First-principles data

* zirconium monotelluride (ZrTe), Se incorporated on the Te sublattice (Se_Te) in a sheet, on 1 of 18 sublattice sites: DFT-r2SCAN (remark: doubtful) substitution energy -0.78 eV
* CaMg5Ga2 (space group Immm), Cd substituting for Ga, 1 in 6: PET-MAD-S 1.6 (machine-learned potential) (remark: doubtful: it relaxed to a cell whose proportions differ from the given one's by over 8%) substitution energy 0.50 eV
* lithium titanium pyrophosphate (LiTiP2O7) (space group P21), As incorporated on the P sublattice (As_P) (site 2 of 2), on 1 of 8 sublattice sites: vdW-DF-C09 (remark: doubtful: it includes the strain energy of another functional's geometry) substitution energy 2.14 eV
* SbTe (space group P-3m1), As incorporated on the Sb sublattice (As_Sb) (site 1 of 3), on 1 of 24 sublattice sites: r2SCAN+rVV10 substitution energy 0.43 eV